Calculations on a Ga atom (bonded to 5 O at 1.86 to 1.97 Å) in amorphous gallium-zinc oxide (5:1 Ga:Zn) (quenched structure 2, no defects) with r2SCAN with semicore states (remark: such values missed their lab check; a learned potential made the glass) yield a C_Q (e²qQ/h) of ⁷¹Ga of -12.5 MHz. Calculations on an O atom (bonded to 1 Ga and 3 Zn; 3.92 Å from the defect) at interstitial H (charge -1; as a hydroxyl; nearest metals Zn at 2.3 Å, In at 2.6 Å, Ga at 2.7 Å, In at 2.8 Å and Ga at 2.8 Å) in amorphous 1:1:4 indium-gallium-zinc oxide with r²SCAN (remark: such values missed their lab check; a learned potential made the glass; it may ionize in a larger cell; metals trap two of the electrons, and in HSE06 such forms are almost never as stable as charge +1; the sign means little, as η is near 1) yield a C_Q (e²qQ/h) of ¹⁷O of 3.38 MHz and an asymmetry η_Q of the quadrupole coupling tensor of 0.98.